Relaxed structures from a DFT study of a C dangling bond (backed by three C) near the interface of SiO2 on diamond(111)

They can include metastable forms and reference structures, such as a clean host or a free molecule. Learned potentials proposed many of the starting structures, and made any amorphous part.

A periodic cell (C200H3O66Si24, charge -1), relaxed in HSE06:
293
Lattice="10.0686 0 0 1.2586 10.8996 0 0.5318 0.5294 20.6019" pbc="T T T"
C 0.137 0.128 0.712
C 2.665 0.126 0.73
C 5.168 0.109 0.68
C 7.687 0.122 0.703
C 1.39 2.316 0.728
C 3.909 2.311 0.694
C 6.427 2.303 0.699
C 8.961 2.307 0.746
C 2.638 4.502 0.745
C 5.164 4.496 0.713
C 7.694 4.477 0.711
C 1.374 6.658 0.701
C 3.896 6.686 0.745
C 6.42 6.676 0.727
C 7.674 8.833 0.723
C 10.196 8.836 0.693
C 2.659 8.853 0.703
C 10.2 4.483 0.772
C 8.93 6.642 0.753
C 5.165 8.844 0.755
C 2.654 1.581 1.229
C 5.167 1.574 1.185
C 7.688 1.575 1.229
C 10.208 1.579 1.237
C 3.909 3.765 1.228
C 6.423 3.76 1.217
C 2.638 5.949 1.231
C 7.674 5.93 1.232
C 1.392 8.118 1.202
C 3.908 8.13 1.248
C 6.418 8.121 1.247
C 8.936 8.111 1.232
C 2.654 10.301 1.246
C 5.173 10.294 1.234
C 7.684 10.294 1.233
C 10.202 10.294 1.204
C 1.384 3.765 1.266
C 8.95 3.761 1.262
C 5.161 5.946 1.255
C 10.197 5.928 1.261
C 5.167 1.577 2.749
C 2.653 1.582 2.77
C 7.683 1.576 2.765
C 10.206 1.578 2.773
C 1.393 3.758 2.79
C 3.909 3.76 2.768
C 6.423 3.758 2.764
C 8.939 3.758 2.786
C 2.642 5.945 2.773
C 5.164 5.94 2.781
C 7.677 5.933 2.773
C 10.202 5.941 2.786
C 1.391 8.119 2.758
C 3.903 8.124 2.779
C 6.427 8.118 2.778
C 8.942 8.118 2.77
C 2.652 10.3 2.776
C 5.173 10.304 2.772
C 7.684 10.298 2.768
C 10.201 10.294 2.756
C 8.943 0.849 3.274
C 1.394 0.854 3.286
C 3.911 0.856 3.279
C 6.425 0.852 3.274
C 2.652 3.033 3.29
C 5.166 3.03 3.274
C 7.681 3.03 3.284
C 10.201 3.03 3.294
C 1.391 5.214 3.296
C 3.904 5.213 3.283
C 6.421 5.21 3.286
C 8.94 5.212 3.291
C 2.646 7.396 3.284
C 5.164 7.395 3.289
C 7.683 7.39 3.285
C 10.202 7.394 3.284
C 1.39 9.571 3.275
C 3.91 9.576 3.289
C 6.427 9.574 3.286
C 8.944 9.571 3.278
C 8.941 0.849 4.812
C 1.393 0.853 4.82
C 3.91 0.856 4.82
C 6.424 0.853 4.813
C 2.652 3.032 4.826
C 5.166 3.029 4.818
C 7.68 3.029 4.819
C 10.201 3.029 4.825
C 1.393 5.214 4.827
C 3.906 5.212 4.818
C 6.423 5.211 4.82
C 8.941 5.213 4.822
C 2.648 7.394 4.82
C 5.165 7.394 4.822
C 7.685 7.392 4.819
C 10.204 7.395 4.821
C 1.391 9.572 4.814
C 3.91 9.576 4.824
C 6.427 9.575 4.819
C 8.945 9.573 4.817
C 1.392 2.304 5.336
C 3.908 2.306 5.339
C 6.424 2.303 5.331
C 8.939 2.3 5.33
C 2.651 4.487 5.338
C 5.163 4.483 5.33
C 7.681 4.485 5.328
C 10.201 4.486 5.332
C 1.394 6.668 5.336
C 3.907 6.663 5.331
C 6.424 6.667 5.33
C 8.944 6.666 5.33
C 2.649 8.847 5.332
C 5.169 8.848 5.333
C 7.686 8.848 5.329
C 10.205 8.846 5.331
C 3.909 11.029 5.335
C 6.428 11.029 5.329
C 8.942 11.025 5.329
C 11.457 11.026 5.325
C 1.391 2.303 6.872
C 3.905 2.307 6.882
C 6.423 2.302 6.871
C 8.94 2.3 6.867
C 2.651 4.489 6.876
C 5.164 4.485 6.868
C 7.683 4.485 6.859
C 10.202 4.486 6.862
C 1.395 6.668 6.873
C 3.909 6.665 6.866
C 6.427 6.669 6.865
C 8.945 6.665 6.862
C 2.652 8.848 6.868
C 5.169 8.849 6.867
C 7.687 8.849 6.864
C 10.207 8.845 6.869
C 3.908 11.026 6.873
C 6.425 11.027 6.864
C 8.941 11.023 6.87
C 11.46 11.024 6.86
C 2.644 1.578 7.395
C 5.164 1.577 7.387
C 7.68 1.572 7.389
C 10.2 1.574 7.38
C 1.392 3.76 7.376
C 3.906 3.762 7.395
C 6.424 3.758 7.37
C 8.941 3.755 7.364
C 2.651 5.942 7.393
C 5.17 5.938 7.377
C 7.682 5.941 7.371
C 10.207 5.94 7.374
C 1.4 8.119 7.391
C 3.908 8.114 7.372
C 6.433 8.127 7.377
C 8.946 8.119 7.369
C 2.643 10.304 7.379
C 5.174 10.304 7.379
C 7.68 10.302 7.383
C 10.204 10.298 7.378
C 2.64 1.576 8.944
C 5.156 1.576 8.928
C 7.68 1.573 8.94
C 10.2 1.573 8.919
C 1.388 3.761 8.905
C 3.905 3.764 8.947
C 6.427 3.759 8.898
C 8.941 3.763 8.886
C 2.651 5.947 8.945
C 5.177 5.946 8.914
C 7.692 5.936 8.905
C 10.199 5.935 8.907
C 1.404 8.116 8.943
C 6.436 8.128 8.915
C 8.948 8.115 8.895
C 3.914 8.161 8.907
C 2.683 10.278 8.926
C 5.132 10.281 8.921
C 7.677 10.299 8.928
C 10.206 10.294 8.915
C 3.885 0.841 9.435
C 8.939 0.847 9.44
C 5.162 3.031 9.432
C 7.697 3.032 9.411
C 10.185 3.032 9.403
C 1.382 5.216 9.44
C 6.439 5.216 9.428
C 8.944 5.209 9.386
C 5.182 7.42 9.386
C 7.691 7.383 9.425
C 10.21 7.38 9.425
C 1.409 9.563 9.436
C 3.91 9.571 9.409
C 6.408 9.575 9.446
C 8.943 9.574 9.415
C 1.391 0.836 9.45
C 6.414 0.851 9.46
C 2.642 3.034 9.455
C 3.915 5.224 9.451
C 2.673 7.41 9.457
H 8.942 5.201 10.47
O 8.927 0.838 10.839
O 3.833 0.852 10.833
O 5.162 3.035 10.839
O 7.748 3.051 10.806
O 10.126 3.059 10.797
O 6.499 5.207 10.85
O 7.72 7.332 10.836
O 10.208 7.327 10.83
O 5.255 7.458 10.76
O 1.415 9.527 10.844
O 8.945 9.575 10.818
O 1.39 0.834 10.871
O 6.389 0.851 10.878
O 2.626 3.051 10.868
O 1.32 5.22 10.856
O 3.939 5.25 10.865
O 2.7 7.439 10.882
O 6.391 9.565 10.868
Si 1.32 3.741 11.496
Si 6.465 3.716 11.47
Si 4.03 6.757 11.464
Si 8.971 8.115 11.468
Si 6.334 11.034 11.519
Si 11.442 10.984 11.502
O 4.463 6.81 13.005
O 6.557 3.592 13.057
O 1.074 3.667 13.075
O 9.033 8.256 13.058
O 11.325 10.923 13.105
O 6.197 11.094 13.136
O 7.179 6.801 14.081
Si 5.554 6.566 14.161
Si 5.859 3.622 14.508
Si 8.489 7.718 14.463
Si 4.887 0.783 14.646
O 4.784 2.415 14.643
Si 0.833 3.332 14.626
O 5.185 5.071 14.667
Si 11.481 11.15 14.686
O 0.735 1.748 14.91
O 9.519 3.926 15.233
O 9.747 6.953 15.181
O 6.317 0.542 15.331
O 2.109 4.027 15.339
O 5.146 7.614 15.293
O 2.522 10.151 15.306
O 8.19 8.945 15.492
O 10.098 10.86 15.492
O 4.991 10.976 15.561
O 6.988 3.6 15.656
Si 8.618 10.433 16.001
Si 8.344 4.123 16.328
Si 3.745 10.276 16.349
O 3.218 6.259 16.501
Si 2.372 4.895 16.667
Si 9.849 6.472 16.73
Si 4.418 7.326 16.68
O 8.424 5.673 16.871
O 10.974 5.381 17.143
O 3.975 8.828 17.057
O 8.435 10.598 17.614
O 8.449 3.268 17.692
O 3.085 3.857 17.69
O 5.502 6.678 17.697
O 10.257 7.749 17.67
O 3.29 11.131 17.655
Si 10.624 7.856 19.245
Si 8.26 10.768 19.205
Si 3.211 10.892 19.242
Si 8.284 3.497 19.262
Si 3.171 3.624 19.268
Si 5.661 6.54 19.278
O 3.243 0.649 19.932
O 5.69 0.575 19.857
O 8.229 0.648 19.896
O 0.669 0.67 19.914
O 6.967 2.825 19.894
O 1.896 2.89 19.918
O 4.44 2.86 19.883
O 8.276 4.991 19.894
O 5.689 5.05 19.894
O 1.861 7.139 19.878
O 6.935 7.259 19.922
O 8.178 9.327 19.919
O 10.71 9.344 19.868
O 3.24 9.401 19.885
O 9.558 2.849 19.962
O 3.123 5.072 19.952
O 9.429 7.099 19.972
O 4.415 7.277 19.953
H 10.733 5.01 20.291
H 5.696 9.371 20.273

A periodic cell (C400H7O132Si48, charge +1), relaxed in HSE06:
587
Lattice="11.3272 10.8996 0 -8.8101 10.8996 0 0.5318 0.5294 20.6019" pbc="T T T"
C -1.108 2.307 0.747
C 1.389 2.316 0.728
C -2.375 4.477 0.711
C 2.637 4.501 0.744
C -3.649 6.677 0.727
C 1.373 6.657 0.699
C 3.896 6.685 0.741
C 6.42 6.676 0.725
C -2.395 8.833 0.723
C 0.126 8.836 0.691
C 7.675 8.833 0.721
C 2.658 8.853 0.7
C -8.674 11.029 0.713
C -6.146 11.026 0.73
C -3.643 11.009 0.681
C -1.125 11.022 0.703
C 1.394 11.029 0.711
C 3.922 11.026 0.727
C 6.427 11.01 0.678
C 8.946 11.022 0.703
C -4.901 13.211 0.695
C -2.384 13.203 0.7
C 0.15 13.207 0.746
C 2.648 13.217 0.726
C 5.168 13.212 0.693
C 7.686 13.204 0.699
C -3.646 15.395 0.713
C -1.116 15.377 0.71
C 3.896 15.402 0.744
C 6.423 15.397 0.713
C 2.633 17.558 0.7
C 5.154 17.586 0.743
C 1.386 19.737 0.692
C 3.917 19.753 0.702
C 0.131 4.483 0.772
C -1.14 6.642 0.752
C -4.904 8.845 0.755
C 5.165 8.844 0.753
C 1.39 15.383 0.772
C 0.12 17.542 0.751
C 0.139 1.579 1.238
C 3.909 3.766 1.229
C -2.395 5.93 1.231
C 2.638 5.949 1.228
C -6.161 8.13 1.247
C -3.651 8.121 1.247
C -1.133 8.111 1.232
C 1.391 8.118 1.2
C 3.908 8.13 1.244
C 6.418 8.121 1.245
C -7.415 10.301 1.247
C -4.896 10.294 1.234
C -2.385 10.294 1.234
C 0.132 10.294 1.203
C 2.653 10.301 1.243
C 5.173 10.294 1.23
C 7.684 10.295 1.232
C 10.202 10.294 1.204
C -6.156 12.481 1.23
C -3.643 12.474 1.187
C -1.123 12.474 1.23
C 1.397 12.479 1.236
C 3.912 12.482 1.227
C 6.426 12.475 1.185
C 8.946 12.474 1.23
C -2.387 14.659 1.218
C 5.168 14.666 1.228
C 7.682 14.66 1.218
C -1.136 16.83 1.23
C 3.897 16.849 1.23
C 0.126 19.011 1.231
C 2.651 19.019 1.202
C -1.119 3.761 1.263
C 1.384 3.765 1.266
C 0.128 5.928 1.26
C 5.162 5.945 1.253
C 0.14 14.661 1.262
C 2.642 14.666 1.264
C 1.387 16.828 1.26
C 6.42 16.846 1.255
C -3.644 12.477 2.749
C 6.426 12.477 2.747
C 0.137 1.578 2.774
C -1.13 3.758 2.786
C 1.392 3.758 2.789
C -2.392 5.933 2.772
C 0.133 5.94 2.785
C 2.641 5.944 2.77
C 5.164 5.939 2.779
C -6.166 8.125 2.778
C -3.642 8.118 2.778
C -1.128 8.118 2.769
C 1.39 8.119 2.755
C 3.902 8.123 2.774
C 6.427 8.118 2.775
C -7.417 10.3 2.775
C -4.897 10.305 2.771
C -2.386 10.299 2.768
C 0.131 10.294 2.754
C 2.651 10.3 2.772
C 5.173 10.305 2.767
C 7.684 10.299 2.766
C 10.202 10.294 2.755
C -6.157 12.482 2.77
C -1.127 12.475 2.766
C 1.395 12.478 2.771
C 3.911 12.483 2.767
C 8.942 12.475 2.766
C -4.901 14.66 2.769
C -2.387 14.657 2.764
C 0.129 14.658 2.785
C 2.651 14.658 2.788
C 5.168 14.661 2.768
C 7.682 14.658 2.764
C -1.133 16.832 2.771
C 1.392 16.841 2.785
C 3.9 16.845 2.772
C 6.422 16.841 2.781
C 0.132 19.018 2.769
C 2.65 19.019 2.757
C 0.132 3.03 3.294
C 2.652 3.033 3.289
C -3.647 5.21 3.285
C -1.13 5.211 3.291
C 1.39 5.214 3.294
C 3.904 5.214 3.282
C -4.905 7.395 3.288
C -2.386 7.39 3.284
C 0.133 7.394 3.282
C 2.646 7.395 3.279
C 5.165 7.394 3.284
C -6.158 9.576 3.287
C -3.642 9.574 3.285
C -1.126 9.571 3.277
C 1.389 9.571 3.27
C 3.91 9.576 3.28
C 6.428 9.574 3.28
C 8.944 9.571 3.276
C 0.133 11.748 3.274
C 10.202 11.748 3.275
C -7.416 11.754 3.285
C -4.899 11.755 3.279
C -2.386 11.752 3.275
C 2.652 11.754 3.28
C 5.171 11.756 3.274
C 7.683 11.752 3.273
C -3.644 13.93 3.274
C -1.129 13.929 3.283
C 1.391 13.93 3.292
C 3.911 13.933 3.287
C 6.425 13.93 3.272
C 8.939 13.929 3.284
C -2.388 16.109 3.284
C 0.13 16.111 3.29
C 2.649 16.114 3.294
C 5.162 16.114 3.282
C -1.127 18.289 3.282
C 1.393 18.294 3.282
C 3.905 18.296 3.283
C 2.649 20.471 3.274
C 0.131 3.03 4.825
C 2.652 3.032 4.826
C -3.646 5.211 4.819
C -1.128 5.213 4.821
C 1.392 5.213 4.825
C 3.905 5.211 4.819
C -4.903 7.394 4.821
C -2.384 7.392 4.818
C 0.134 7.394 4.818
C 2.647 7.392 4.814
C 5.167 7.391 4.816
C -6.159 9.576 4.821
C -3.642 9.575 4.818
C -1.125 9.573 4.816
C 1.388 9.572 4.809
C 3.91 9.575 4.814
C 6.429 9.575 4.813
C 8.945 9.573 4.815
C 0.13 11.749 4.814
C 10.2 11.749 4.814
C -7.418 11.753 4.82
C -4.9 11.756 4.819
C -2.387 11.753 4.815
C 2.65 11.755 4.815
C 5.17 11.757 4.814
C 7.683 11.753 4.814
C -3.645 13.929 4.817
C -1.13 13.929 4.819
C 1.39 13.93 4.823
C 3.91 13.933 4.824
C 6.424 13.93 4.816
C 8.939 13.929 4.819
C -2.387 16.109 4.818
C 0.131 16.112 4.82
C 2.651 16.114 4.825
C 5.164 16.112 4.819
C -1.124 18.291 4.816
C 1.394 18.294 4.819
C 3.906 18.294 4.819
C 2.649 20.472 4.813
C -1.129 2.301 5.33
C 1.391 2.305 5.335
C -2.388 4.485 5.328
C 0.132 4.486 5.331
C 2.65 4.487 5.337
C -3.644 6.666 5.329
C -1.126 6.665 5.329
C 1.392 6.667 5.333
C 3.906 6.666 5.325
C 6.426 6.666 5.327
C -4.9 8.848 5.33
C -2.383 8.848 5.327
C 0.134 8.845 5.328
C 2.646 8.846 5.313
C 5.171 8.846 5.315
C 7.687 8.847 5.325
C -6.159 11.029 5.332
C -3.642 11.028 5.33
C -1.127 11.025 5.328
C 1.392 11.024 5.321
C 3.909 11.031 5.317
C 6.425 11.027 5.324
C 8.942 11.025 5.328
C -4.902 13.207 5.338
C -2.387 13.203 5.331
C 0.13 13.201 5.33
C 2.65 13.206 5.333
C 5.167 13.208 5.335
C 7.682 13.203 5.331
C -3.646 15.383 5.329
C -1.128 15.384 5.328
C 1.391 15.386 5.33
C 3.909 15.387 5.336
C 6.422 15.384 5.329
C 0.134 17.565 5.329
C 2.652 17.568 5.335
C 5.165 17.564 5.331
C 1.394 19.746 5.33
C 3.907 19.747 5.328
C 2.649 21.925 5.327
C 5.173 8.846 6.849
C -1.13 2.301 6.866
C 1.39 2.305 6.871
C -2.387 4.485 6.858
C 0.132 4.486 6.862
C 2.651 4.487 6.876
C -3.641 6.668 6.864
C -1.125 6.664 6.862
C 1.393 6.666 6.87
C 3.908 6.659 6.868
C 6.428 6.667 6.862
C -4.899 8.848 6.861
C -2.382 8.849 6.862
C 0.136 8.845 6.867
C 2.647 8.844 6.85
C 7.689 8.848 6.86
C -6.161 11.029 6.868
C -3.643 11.028 6.867
C -1.128 11.025 6.869
C 1.386 11.027 6.864
C 3.908 11.031 6.856
C 6.429 11.03 6.867
C 8.941 11.025 6.869
C -4.905 13.207 6.88
C -2.388 13.203 6.87
C 0.129 13.201 6.866
C 2.648 13.205 6.869
C 5.164 13.208 6.878
C 7.681 13.202 6.869
C -3.646 15.383 6.867
C -1.127 15.385 6.858
C 1.391 15.386 6.861
C 3.909 15.388 6.875
C 6.423 15.384 6.866
C 0.135 17.564 6.861
C 2.653 17.567 6.871
C 5.167 17.564 6.867
C 1.396 19.744 6.867
C 3.908 19.747 6.862
C 2.649 21.925 6.862
C 3.909 8.124 7.327
C 2.654 10.297 7.334
C 5.163 10.297 7.333
C 0.13 1.576 7.38
C -1.129 3.756 7.365
C 1.391 3.761 7.377
C -2.388 5.939 7.372
C 0.136 5.939 7.376
C 2.648 5.942 7.393
C 5.172 5.936 7.377
C -6.161 8.119 7.365
C -3.635 8.126 7.375
C -1.124 8.117 7.369
C 1.395 8.116 7.387
C 6.437 8.124 7.372
C -7.422 10.302 7.374
C -4.899 10.301 7.373
C -2.386 10.301 7.384
C 0.133 10.296 7.379
C 7.682 10.299 7.383
C 10.202 10.297 7.378
C -6.166 12.48 7.393
C -3.646 12.479 7.387
C -1.13 12.474 7.388
C 1.391 12.476 7.38
C 3.903 12.483 7.39
C 6.421 12.48 7.387
C 8.938 12.473 7.388
C -4.905 14.662 7.396
C -2.386 14.659 7.371
C 0.132 14.656 7.365
C 2.65 14.661 7.375
C 5.164 14.662 7.394
C 7.682 14.658 7.371
C -1.127 16.839 7.372
C 1.397 16.839 7.375
C 3.908 16.842 7.392
C 6.428 16.836 7.377
C 0.137 19.017 7.369
C 2.656 19.017 7.388
C 0.127 1.577 8.919
C -1.129 3.764 8.887
C 1.387 3.762 8.906
C 3.905 3.764 8.947
C -2.378 5.934 8.907
C 0.129 5.934 8.909
C 2.649 5.944 8.944
C 5.177 5.942 8.913
C -6.155 8.13 8.887
C -3.631 8.126 8.913
C -1.123 8.114 8.896
C 1.398 8.113 8.94
C 3.913 8.131 8.905
C 6.441 8.125 8.911
C -7.415 10.294 8.905
C -4.909 10.297 8.902
C -2.387 10.3 8.929
C 0.134 10.295 8.915
C 2.656 10.293 8.931
C 5.157 10.296 8.923
C 7.679 10.299 8.928
C 10.2 10.295 8.915
C -6.17 12.48 8.942
C -3.651 12.48 8.928
C -1.13 12.476 8.938
C 1.387 12.475 8.918
C 3.898 12.483 8.94
C 6.416 12.478 8.927
C 8.937 12.475 8.937
C -2.383 14.66 8.899
C 0.132 14.663 8.887
C 2.646 14.661 8.905
C 5.163 14.663 8.946
C 7.684 14.658 8.899
C -1.117 16.834 8.907
C 1.389 16.834 8.907
C 3.908 16.843 8.943
C 6.435 16.841 8.913
C 0.138 19.014 8.896
C 2.659 19.014 8.941
C 3.909 9.573 9.138
C 0.116 3.035 9.407
C -3.63 5.214 9.432
C -1.127 5.208 9.39
C 1.378 5.215 9.445
C -4.884 7.412 9.383
C -2.378 7.381 9.428
C 0.134 7.377 9.431
C 5.196 7.412 9.386
C -6.159 9.572 9.389
C -3.652 9.576 9.444
C -1.126 9.569 9.422
C 1.395 9.555 9.44
C 6.42 9.566 9.45
C 8.942 9.569 9.421
C -7.425 11.743 9.447
C -4.92 11.748 9.432
C 0.127 11.749 9.44
C 10.194 11.749 9.439
C 5.142 11.757 9.437
C -3.646 13.933 9.437
C -1.112 13.936 9.414
C 1.378 13.935 9.408
C 6.42 13.933 9.437
C 8.954 13.934 9.414
C -2.368 16.114 9.433
C 0.136 16.108 9.39
C 2.639 16.115 9.442
C 5.173 16.121 9.449
C -1.113 18.28 9.429
C 1.399 18.278 9.428
C 2.658 20.464 9.433
C 2.64 3.036 9.459
C 3.914 5.222 9.45
C 2.66 7.405 9.461
C -2.393 11.753 9.46
C 2.65 11.752 9.455
C 7.674 11.752 9.459
C 3.898 13.94 9.459
C 3.929 18.303 9.454
H -1.129 5.199 10.475
H -6.159 9.565 10.472
H 0.134 16.099 10.474
O 0.062 3.057 10.799
O -2.354 7.335 10.836
O 0.143 7.338 10.831
O -4.837 7.476 10.755
O 5.226 7.485 10.752
O 1.444 9.54 10.837
O -1.118 9.57 10.822
O 8.938 9.57 10.821
O -4.979 11.726 10.828
O 0.112 11.742 10.837
O 5.082 11.715 10.825
O 10.176 11.741 10.837
O -3.646 13.933 10.841
O 1.326 13.949 10.799
O 6.421 13.926 10.84
O -1.061 13.959 10.806
O 9.002 13.953 10.806
O -1.099 18.242 10.835
O 1.398 18.23 10.831
O 2.691 20.437 10.839
O 2.622 3.047 10.869
O -3.582 5.208 10.852
O 1.328 5.223 10.858
O 3.934 5.246 10.864
O 2.734 7.471 10.873
O -3.696 9.578 10.863
O 6.356 9.58 10.86
O -7.418 11.708 10.865
O 2.654 11.698 10.863
O -2.411 11.754 10.876
O 7.652 11.75 10.875
O 3.879 13.939 10.867
O -2.324 16.111 10.852
O 2.583 16.12 10.856
O 5.193 16.138 10.863
O 3.982 18.354 10.877
Si 1.319 3.742 11.511
Si 4.039 6.727 11.49
Si -1.104 8.108 11.486
Si 1.348 10.997 11.528
Si -3.713 11.051 11.538
Si 6.357 11.054 11.545
Si -2.344 14.616 11.484
Si 2.578 14.646 11.512
Si 7.723 14.618 11.483
Si 5.295 17.628 11.482
Si 0.161 19.009 11.485
Si 2.611 21.895 11.52
O 4.479 6.827 13.008
O 5.732 17.713 13.007
O 1.075 3.672 13.079
O -1.033 8.255 13.064
O 1.263 10.915 13.112
O 11.323 10.917 13.109
O -3.871 11.099 13.138
O 6.188 11.099 13.139
O -2.253 14.488 13.062
O 7.81 14.479 13.061
O 2.333 14.562 13.079
O 0.216 19.156 13.064
O -2.887 6.804 14.073
O -1.629 17.703 14.08
Si -4.508 6.565 14.181
Si 5.563 6.566 14.188
Si -1.579 7.715 14.48
Si -2.953 14.52 14.52
Si 7.117 14.519 14.521
Si -0.318 18.615 14.482
Si 0.832 3.336 14.639
O -4.028 13.314 14.639
O 6.039 13.312 14.642
Si 2.091 14.235 14.641
O 5.175 5.069 14.651
Si 1.416 11.149 14.71
Si 11.485 11.15 14.702
Si -3.921 11.684 14.665
Si 6.146 11.685 14.671
O 6.441 15.967 14.657
O 0.736 1.748 14.897
O 1.998 12.645 14.9
O -0.555 3.925 15.23
O -0.317 6.954 15.183
O 0.702 14.82 15.23
O 0.944 17.851 15.182
O 2.112 4.03 15.339
O -4.924 7.616 15.298
O 5.141 7.618 15.301
O 2.533 10.146 15.3
O -2.481 11.446 15.321
O 7.586 11.439 15.317
O 3.37 14.928 15.339
O 3.791 21.05 15.298
O -1.883 8.949 15.492
O 8.187 8.946 15.497
O 0.03 10.854 15.493
O 10.1 10.854 15.492
O -5.073 10.969 15.563
O 4.993 10.966 15.564
O -1.826 14.509 15.661
O 8.246 14.499 15.66
Si -1.452 10.433 16.01
Si 8.621 10.432 16.009
Si -1.724 4.125 16.335
Si -0.466 15.026 16.335
Si -6.322 10.273 16.357
Si 3.746 10.271 16.359
O 3.217 6.258 16.498
O 4.477 17.158 16.496
Si 2.372 4.894 16.674
Si -0.218 6.471 16.736
Si 4.413 7.324 16.694
Si 3.633 15.795 16.672
Si 1.044 17.371 16.736
Si 5.674 18.225 16.69
O -1.646 5.677 16.867
O -0.385 16.577 16.867
O 0.904 5.377 17.146
O -6.096 8.827 17.063
O 3.973 8.827 17.068
O 2.163 16.275 17.144
O -1.637 10.602 17.616
O 8.43 10.604 17.615
O -1.618 3.268 17.694
O 3.088 3.855 17.69
O -4.566 6.674 17.697
O 5.504 6.673 17.697
O 0.191 7.752 17.67
O -6.782 11.134 17.655
O 3.284 11.135 17.654
O -0.361 14.168 17.693
O 4.346 14.753 17.689
O 1.451 18.651 17.67
Si 0.556 7.857 19.245
Si -1.812 10.77 19.208
Si 8.259 10.771 19.207
Si -6.859 10.893 19.242
Si 3.208 10.894 19.241
Si 1.816 18.757 19.245
Si -1.783 3.497 19.263
Si 3.171 3.621 19.268
Si 5.663 6.537 19.277
Si -0.526 14.396 19.263
Si 4.43 14.523 19.267
Si 6.921 17.439 19.278
O 0.668 0.671 19.916
O 1.896 2.889 19.92
O -1.793 4.991 19.896
O 1.861 7.139 19.879
O -3.132 7.259 19.924
O 6.936 7.258 19.922
O -1.891 9.328 19.92
O 0.641 9.345 19.869
O 8.177 9.329 19.919
O 3.24 9.401 19.885
O -5.568 11.549 19.934
O -3.121 11.476 19.861
O -0.582 11.548 19.899
O 4.5 11.549 19.932
O 6.948 11.476 19.859
O 9.487 11.549 19.898
O 1.926 11.571 19.915
O -1.843 13.724 19.897
O 8.226 13.724 19.896
O -4.369 13.759 19.887
O 3.155 13.789 19.919
O 5.7 13.758 19.886
O -3.12 15.948 19.897
O -0.534 15.891 19.895
O 6.948 15.949 19.897
O 3.121 18.039 19.88
O 1.9 20.245 19.87
O 4.499 20.301 19.887
O -0.511 2.849 19.965
O 3.123 5.07 19.953
O -0.639 7.1 19.972
O 4.416 7.276 19.953
O 0.748 13.748 19.964
O 4.382 15.971 19.953
O 0.62 18 19.971
O 5.675 18.176 19.954
H 0.663 5.009 20.291
H -4.372 9.371 20.273
H 5.697 9.37 20.27
H 1.922 15.91 20.29
